Relaxed structures from a DFT study of interstitial N at the perfect basal screw dislocation in GaN (P63mc)

They can include metastable forms and reference structures, such as a clean host or a free molecule. Learned potentials proposed many of the starting structures, and made any amorphous part.

The defect in the perfect supercell (Ga288N289, net moment 1 μB), relaxed in r2SCAN:
577
Lattice="16.5425 -15.5511 0 16.5425 15.5511 0 0 0 12.7345" pbc="T T T"
N 20.224 -11.05 0.019
N 14.692 -10.998 0.001
Ga 18.354 -10.44 0.007
N 18.378 -8.454 0.002
N 12.856 -8.414 -0.001
N 23.899 -8.418 0.004
Ga 9.187 -7.781 -0.001
Ga 14.688 -7.757 -0.001
Ga 20.208 -7.793 0.005
N 9.194 -5.829 0
N 14.7 -5.811 0
N 20.216 -5.836 0.003
N 25.734 -5.826 0
Ga 7.356 -5.196 0
Ga 12.863 -5.18 0.001
Ga 18.38 -5.191 0.002
Ga 23.895 -5.191 0.001
N 7.361 -3.244 0.001
N 12.868 -3.229 0.001
N 18.382 -3.237 0.001
N 23.894 -3.238 0
Ga 3.733 -2.681 0.001
Ga 9.198 -2.598 0.001
Ga 14.708 -2.596 0.001
Ga 20.219 -2.598 0.001
N 3.798 -0.765 0.007
N 9.21 -0.646 0.003
N 14.71 -0.643 0.001
N 20.219 -0.645 0
Ga 7.372 -0.011 0.004
Ga 12.874 -0.004 0.002
Ga 18.382 -0.006 0.001
N 7.39 1.946 0.009
N 12.876 1.95 0.002
N 18.38 1.947 0
Ga 9.221 2.587 0.005
Ga 14.711 2.588 0.001
Ga 20.217 2.585 -0.001
N 9.202 4.542 0.004
N 14.708 4.541 0
N 20.217 4.538 -0.001
Ga 7.364 5.182 0.007
Ga 12.871 5.18 0.002
Ga 18.38 5.177 -0.001
Ga 23.89 5.175 -0.001
N 12.867 7.133 0.001
N 23.894 7.126 -0.001
Ga 9.194 7.772 0.002
Ga 14.705 7.769 0
Ga 20.219 7.765 -0.001
N 20.224 9.719 -0.001
Ga 3.949 2.574 0.051
N 15.543 -13.585 1.623
N 11.936 -11.007 1.592
Ga 21.144 -10.371 1.606
Ga 15.575 -10.319 1.604
N 10.104 -8.418 1.592
N 15.602 -8.38 1.593
N 21.139 -8.421 1.597
Ga 11.94 -7.775 1.592
Ga 17.46 -7.79 1.59
Ga 22.978 -7.781 1.595
N 6.443 -5.839 1.594
N 11.947 -5.823 1.593
N 17.461 -5.831 1.592
N 22.976 -5.829 1.593
Ga 10.11 -5.188 1.593
Ga 15.625 -5.187 1.594
Ga 21.138 -5.19 1.591
Ga 26.653 -5.188 1.592
N 4.62 -3.27 1.614
N 10.115 -3.236 1.594
N 15.626 -3.233 1.594
N 21.138 -3.237 1.591
N 26.651 -3.235 1.59
Ga 6.451 -2.607 1.598
Ga 11.951 -2.593 1.594
Ga 17.464 -2.597 1.593
Ga 22.975 -2.599 1.591
Ga 28.489 -2.595 1.588
N 0.93 -0.655 1.56
N 6.471 -0.657 1.604
N 11.958 -0.641 1.595
N 17.464 -0.644 1.592
N 22.974 -0.646 1.59
N 28.485 -0.642 1.587
Ga 4.633 -0.025 1.601
Ga 10.122 -0.005 1.597
Ga 15.627 -0.004 1.593
Ga 21.136 -0.007 1.591
Ga 26.646 -0.005 1.589
Ga 32.179 0.012 1.573
N 10.129 1.949 1.601
N 15.627 1.949 1.593
N 21.133 1.946 1.591
N 26.635 1.948 1.59
Ga 6.526 2.591 1.633
Ga 11.963 2.589 1.596
Ga 17.463 2.587 1.592
Ga 22.969 2.585 1.59
Ga 28.468 2.59 1.591
N 6.449 4.544 1.601
N 11.955 4.542 1.595
N 17.462 4.54 1.591
N 22.971 4.538 1.591
Ga 10.118 5.182 1.597
Ga 15.626 5.179 1.592
Ga 21.135 5.176 1.591
Ga 26.641 5.18 1.591
N 10.113 7.134 1.595
N 15.624 7.132 1.592
N 21.137 7.129 1.592
Ga 11.95 7.773 1.593
Ga 17.462 7.769 1.591
Ga 22.977 7.762 1.592
N 11.949 9.726 1.591
N 17.463 9.723 1.589
Ga 21.148 10.338 1.602
Ga 15.623 10.36 1.588
N 15.623 12.313 1.585
Ga 17.461 12.938 1.591
Ga 17.315 -12.81 1.741
N 17.415 -10.892 1.662
N 4.728 1.93 1.677
Ga 1.843 0.011 3.144
N 18.375 -13.578 3.166
Ga 14.646 -12.952 3.207
N 14.678 -10.996 3.194
N 20.215 -11.004 3.193
Ga 12.844 -10.361 3.189
Ga 18.386 -10.323 3.22
N 12.857 -8.41 3.186
N 18.387 -8.383 3.199
N 23.898 -8.416 3.189
Ga 9.186 -7.78 3.184
Ga 14.693 -7.761 3.192
Ga 20.226 -7.769 3.191
N 9.193 -5.828 3.186
N 14.702 -5.813 3.189
N 20.223 -5.82 3.186
N 25.734 -5.826 3.184
Ga 7.356 -5.192 3.186
Ga 12.864 -5.181 3.185
Ga 18.381 -5.19 3.184
Ga 23.895 -5.19 3.185
N 7.364 -3.24 3.192
N 12.869 -3.23 3.186
N 18.381 -3.236 3.184
N 23.894 -3.237 3.183
N 29.411 -3.232 3.18
Ga 3.681 -2.599 3.182
Ga 9.2 -2.598 3.188
Ga 14.707 -2.594 3.185
Ga 20.219 -2.599 3.184
Ga 25.732 -2.598 3.182
N 3.679 -0.641 3.18
N 9.21 -0.646 3.192
N 14.71 -0.641 3.185
N 20.219 -0.646 3.183
N 25.729 -0.645 3.181
N 31.252 -0.637 3.168
Ga 7.375 -0.008 3.196
Ga 12.874 -0.003 3.187
Ga 18.382 -0.005 3.184
Ga 23.891 -0.007 3.182
Ga 29.407 -0.005 3.177
N 7.406 1.944 3.223
N 18.38 1.948 3.183
N 23.885 1.946 3.182
N 29.369 1.948 3.191
N 12.876 1.95 3.189
Ga 3.689 2.592 3.184
Ga 9.227 2.59 3.203
Ga 14.712 2.588 3.186
Ga 20.216 2.586 3.182
Ga 25.72 2.586 3.182
N 9.202 4.544 3.19
N 14.709 4.542 3.185
N 20.216 4.539 3.183
N 25.725 4.54 3.183
Ga 7.363 5.184 3.195
Ga 12.872 5.181 3.186
Ga 18.379 5.178 3.183
Ga 23.888 5.177 3.183
N 12.869 7.134 3.184
N 18.379 7.13 3.183
N 23.892 7.129 3.186
Ga 9.194 7.773 3.186
Ga 14.706 7.772 3.183
Ga 20.217 7.764 3.185
N 14.706 9.726 3.182
N 20.218 9.714 3.188
Ga 12.868 10.366 3.182
Ga 18.383 10.359 3.182
N 18.386 12.312 3.179
Ga 14.706 12.961 3.176
N 15.617 -13.593 4.77
Ga 17.46 -12.955 4.783
N 11.93 -11.007 4.778
N 17.455 -11.001 4.788
Ga 15.615 -10.361 4.777
Ga 21.142 -10.372 4.786
N 10.103 -8.417 4.777
N 15.621 -8.408 4.776
N 21.141 -8.418 4.782
Ga 11.939 -7.774 4.777
Ga 17.458 -7.763 4.785
Ga 22.978 -7.78 4.781
N 6.433 -5.828 4.776
N 11.947 -5.822 4.777
N 17.46 -5.814 4.781
N 22.977 -5.827 4.778
Ga 10.109 -5.186 4.777
Ga 15.622 -5.179 4.779
Ga 21.139 -5.186 4.779
Ga 26.652 -5.188 4.775
N 4.597 -3.234 4.776
N 10.116 -3.234 4.78
N 15.626 -3.228 4.777
N 21.138 -3.234 4.777
N 26.652 -3.236 4.774
Ga 6.437 -2.596 4.777
Ga 11.952 -2.594 4.779
Ga 17.465 -2.596 4.776
Ga 22.975 -2.598 4.775
Ga 28.489 -2.596 4.771
N 0.925 -0.63 4.752
N 6.437 -0.642 4.779
N 11.958 -0.642 4.78
N 17.465 -0.643 4.776
N 22.973 -0.646 4.773
N 28.486 -0.644 4.769
Ga 4.598 -0.002 4.777
Ga 10.122 -0.004 4.783
Ga 15.629 -0.004 4.777
Ga 21.136 -0.007 4.774
Ga 26.646 -0.006 4.772
Ga 32.167 0.002 4.762
N 10.132 1.949 4.792
N 15.629 1.949 4.777
N 21.131 1.946 4.774
N 26.631 1.947 4.776
N 4.596 1.952 4.788
Ga 6.441 2.585 4.786
Ga 11.964 2.59 4.783
Ga 17.465 2.587 4.776
Ga 22.966 2.585 4.773
Ga 28.462 2.59 4.778
N 6.437 4.54 4.781
N 11.954 4.543 4.779
N 17.463 4.54 4.775
N 22.969 4.538 4.774
Ga 10.117 5.182 4.782
Ga 15.626 5.181 4.776
Ga 21.133 5.177 4.775
Ga 26.638 5.182 4.776
N 10.113 7.135 4.779
N 15.624 7.133 4.775
N 21.136 7.129 4.776
Ga 11.95 7.773 4.776
Ga 17.462 7.772 4.774
Ga 22.972 7.77 4.775
N 11.949 9.726 4.773
N 17.462 9.725 4.773
Ga 15.625 10.367 4.772
Ga 21.138 10.363 4.776
N 15.627 12.322 4.768
Ga 17.465 12.964 4.766
N 18.38 -13.601 6.364
Ga 14.69 -12.958 6.357
N 14.693 -11.004 6.365
N 20.217 -11.008 6.377
Ga 12.855 -10.367 6.365
Ga 18.378 -10.365 6.375
N 12.861 -8.414 6.367
N 18.379 -8.412 6.372
N 23.897 -8.42 6.372
Ga 9.183 -7.778 6.367
Ga 14.7 -7.774 6.368
Ga 20.219 -7.779 6.374
N 9.188 -5.825 6.368
N 14.704 -5.822 6.369
N 20.219 -5.826 6.37
N 25.733 -5.827 6.367
Ga 7.351 -5.187 6.367
Ga 12.866 -5.184 6.368
Ga 18.382 -5.183 6.371
Ga 23.895 -5.189 6.369
N 7.355 -3.234 6.369
N 12.871 -3.232 6.369
N 18.383 -3.231 6.369
N 23.893 -3.237 6.367
N 29.41 -3.234 6.363
Ga 3.678 -2.593 6.367
Ga 9.193 -2.595 6.369
Ga 14.708 -2.592 6.369
Ga 20.22 -2.596 6.369
Ga 25.73 -2.599 6.365
N 3.678 -0.64 6.37
N 9.195 -0.642 6.371
N 14.712 -0.641 6.369
N 20.219 -0.644 6.367
N 25.726 -0.647 6.362
N 31.246 -0.639 6.355
Ga 1.838 -0.005 6.357
Ga 7.355 -0.004 6.372
Ga 12.876 -0.002 6.37
Ga 18.382 -0.006 6.368
Ga 23.889 -0.008 6.365
Ga 29.404 -0.004 6.359
N 7.356 1.949 6.379
N 12.881 1.95 6.371
N 18.38 1.947 6.367
N 23.878 1.945 6.364
N 29.394 1.951 6.36
Ga 3.678 2.589 6.381
Ga 9.197 2.587 6.374
Ga 14.715 2.589 6.369
Ga 20.216 2.585 6.367
Ga 25.709 2.587 6.361
N 9.194 4.541 6.372
N 14.709 4.542 6.368
N 20.216 4.538 6.366
N 25.719 4.54 6.364
Ga 7.354 5.177 6.375
Ga 12.873 5.182 6.369
Ga 18.38 5.178 6.366
Ga 23.884 5.179 6.366
N 12.869 7.135 6.368
N 18.38 7.131 6.365
N 23.89 7.132 6.366
Ga 9.192 7.771 6.37
Ga 14.706 7.774 6.366
Ga 20.217 7.771 6.366
N 14.706 9.727 6.363
N 20.218 9.725 6.366
Ga 12.867 10.364 6.365
Ga 18.38 10.367 6.363
N 18.381 12.322 6.359
Ga 14.705 12.958 6.36
N 15.606 -13.597 7.945
Ga 17.45 -12.96 7.942
N 28.48 -0.646 7.947
N 26.623 1.946 7.948
Ga 28.451 2.591 7.937
N 11.929 -11.007 7.95
N 17.452 -11.006 7.957
Ga 15.612 -10.364 7.955
Ga 21.137 -10.377 7.972
N 10.103 -8.416 7.957
N 15.62 -8.411 7.96
N 21.138 -8.422 7.966
Ga 11.939 -7.774 7.956
Ga 17.458 -7.77 7.961
Ga 22.976 -7.782 7.963
N 6.433 -5.828 7.958
N 11.946 -5.823 7.959
N 17.46 -5.82 7.961
N 22.976 -5.829 7.961
Ga 10.109 -5.186 7.958
Ga 15.623 -5.182 7.959
Ga 21.138 -5.189 7.963
Ga 26.651 -5.189 7.958
N 4.597 -3.234 7.957
N 10.115 -3.234 7.958
N 15.626 -3.231 7.96
N 21.138 -3.237 7.961
N 26.649 -3.237 7.956
Ga 6.436 -2.596 7.96
Ga 11.952 -2.594 7.959
Ga 17.465 -2.596 7.962
Ga 22.975 -2.599 7.96
Ga 28.486 -2.598 7.953
N 0.918 -0.636 7.953
N 6.434 -0.642 7.964
N 11.957 -0.642 7.959
N 17.465 -0.643 7.96
N 22.973 -0.646 7.958
Ga 4.594 -0.003 7.968
Ga 10.12 -0.004 7.959
Ga 15.629 -0.004 7.961
Ga 21.136 -0.007 7.96
Ga 26.642 -0.007 7.952
Ga 32.16 -0.003 7.951
N 10.128 1.949 7.956
N 15.63 1.949 7.961
N 21.132 1.946 7.959
N 4.586 1.952 7.981
Ga 6.433 2.584 7.97
Ga 11.961 2.589 7.958
Ga 17.465 2.587 7.96
Ga 22.967 2.585 7.958
N 6.434 4.539 7.968
N 11.953 4.543 7.96
N 17.463 4.54 7.958
N 22.97 4.538 7.957
Ga 10.115 5.181 7.961
Ga 15.626 5.18 7.959
Ga 21.134 5.176 7.957
Ga 26.637 5.182 7.954
N 10.112 7.134 7.961
N 15.624 7.132 7.957
N 21.136 7.129 7.956
Ga 11.949 7.772 7.959
Ga 17.461 7.77 7.956
Ga 22.972 7.77 7.958
N 11.947 9.725 7.956
N 17.461 9.722 7.953
Ga 15.624 10.364 7.955
Ga 21.138 10.363 7.957
N 15.624 12.317 7.952
Ga 17.462 12.959 7.952
Ga 14.614 -12.955 9.495
N 14.675 -11 9.537
Ga 12.842 -10.362 9.542
Ga 18.377 -10.351 9.54
N 12.856 -8.411 9.548
N 18.381 -8.404 9.549
Ga 9.186 -7.78 9.549
Ga 14.694 -7.767 9.546
N 9.192 -5.828 9.55
N 14.702 -5.818 9.549
Ga 7.355 -5.191 9.549
N 7.362 -3.239 9.546
N 29.403 -3.237 9.546
Ga 9.198 -2.597 9.55
Ga 25.731 -2.598 9.549
N 9.207 -0.645 9.55
N 25.728 -0.646 9.547
N 31.232 -0.649 9.534
Ga 7.371 -0.008 9.549
Ga 23.89 -0.007 9.549
Ga 29.393 -0.007 9.539
N 7.392 1.945 9.536
N 23.884 1.946 9.549
N 29.343 1.945 9.523
Ga 9.218 2.589 9.546
Ga 25.719 2.586 9.547
N 25.725 4.539 9.548
Ga 23.888 5.176 9.548
N 18.379 7.13 9.549
N 23.892 7.129 9.547
Ga 14.705 7.77 9.548
Ga 20.218 7.762 9.547
N 14.703 9.722 9.545
N 20.219 9.712 9.544
Ga 12.865 10.362 9.548
Ga 18.384 10.353 9.543
N 18.385 12.304 9.537
Ga 14.698 12.952 9.541
N 18.35 -13.593 9.557
N 20.21 -11.014 9.566
N 23.897 -8.418 9.555
Ga 20.221 -7.78 9.557
N 20.22 -5.828 9.555
N 25.733 -5.827 9.551
Ga 12.864 -5.183 9.551
Ga 18.38 -5.191 9.556
Ga 23.894 -5.191 9.553
N 12.869 -3.231 9.552
N 18.382 -3.237 9.553
N 23.894 -3.238 9.551
Ga 3.679 -2.601 9.552
Ga 14.707 -2.594 9.552
Ga 20.219 -2.599 9.553
N 3.674 -0.642 9.563
N 14.71 -0.642 9.552
N 20.219 -0.646 9.551
Ga 1.832 0 9.559
Ga 12.874 -0.003 9.552
Ga 18.382 -0.006 9.552
N 12.876 1.95 9.551
N 18.381 1.948 9.552
Ga 3.668 2.582 9.592
Ga 14.712 2.588 9.552
Ga 20.217 2.585 9.551
N 9.199 4.543 9.554
N 14.708 4.542 9.551
N 20.217 4.539 9.55
Ga 7.359 5.182 9.555
Ga 12.871 5.18 9.552
Ga 18.38 5.177 9.55
N 12.867 7.133 9.551
Ga 9.192 7.771 9.553
Ga 17.243 -12.89 10.978
N 15.47 -13.611 11.075
N 11.936 -11.008 11.138
N 17.412 -10.957 11.1
Ga 15.579 -10.336 11.133
N 10.103 -8.419 11.141
N 15.605 -8.393 11.142
Ga 11.939 -7.775 11.141
Ga 22.975 -7.784 11.148
N 6.443 -5.839 11.141
N 11.947 -5.823 11.143
N 17.461 -5.833 11.147
N 22.975 -5.831 11.145
Ga 10.109 -5.188 11.142
Ga 15.624 -5.186 11.143
Ga 21.137 -5.192 11.148
Ga 26.652 -5.188 11.142
N 4.618 -3.27 11.12
N 10.114 -3.235 11.143
N 15.626 -3.233 11.143
N 21.138 -3.239 11.145
N 26.651 -3.235 11.141
Ga 6.449 -2.605 11.139
Ga 11.951 -2.593 11.143
Ga 17.464 -2.597 11.144
Ga 22.975 -2.6 11.143
Ga 28.488 -2.596 11.139
N 0.889 -0.684 11.113
N 6.466 -0.654 11.139
N 11.957 -0.641 11.144
N 17.465 -0.644 11.143
N 22.974 -0.646 11.142
N 28.484 -0.643 11.138
Ga 4.626 -0.02 11.148
Ga 10.121 -0.005 11.143
Ga 15.628 -0.004 11.144
Ga 21.136 -0.007 11.143
Ga 26.645 -0.006 11.139
Ga 32.144 -0.006 11.129
N 4.699 1.937 11.119
N 10.127 1.949 11.143
N 15.627 1.949 11.144
N 21.133 1.946 11.142
N 26.633 1.947 11.139
Ga 6.508 2.589 11.129
Ga 11.961 2.588 11.144
Ga 17.464 2.587 11.143
Ga 22.969 2.584 11.141
Ga 28.467 2.588 11.136
N 6.445 4.542 11.149
N 11.954 4.542 11.144
N 17.462 4.54 11.142
N 22.972 4.537 11.141
Ga 10.117 5.181 11.145
Ga 15.625 5.179 11.143
Ga 21.135 5.176 11.142
Ga 26.641 5.179 11.14
N 10.112 7.134 11.145
N 15.623 7.132 11.141
N 21.137 7.128 11.141
Ga 11.95 7.772 11.143
Ga 17.462 7.768 11.14
Ga 22.977 7.762 11.141
N 11.948 9.725 11.141
N 17.461 9.722 11.138
Ga 21.148 10.338 11.131
Ga 15.618 10.354 11.139
N 15.61 12.304 11.136
Ga 17.448 12.917 11.119
Ga 21.139 -10.381 11.153
N 21.137 -8.428 11.15
Ga 17.459 -7.791 11.151
N 17.829 -13.236 12.723
Ga 14.671 -12.957 12.728
Ga 12.849 -10.367 12.733
N 29.408 -3.233 12.731
Ga 25.732 -2.598 12.733
N 25.729 -0.645 12.732
N 31.242 -0.637 12.729
Ga 1.938 -0.256 12.673
Ga 23.891 -0.007 12.733
Ga 29.401 0 12.73
N 2.39 1.556 12.658
N 23.885 1.946 12.733
N 29.377 1.953 12.732
Ga 25.721 2.585 12.732
N 25.726 4.539 12.733
N 18.38 7.131 12.733
N 14.703 9.721 12.733
Ga 12.867 10.364 12.733
Ga 18.384 10.354 12.73
N 18.394 12.313 12.724
Ga 14.703 12.958 12.73
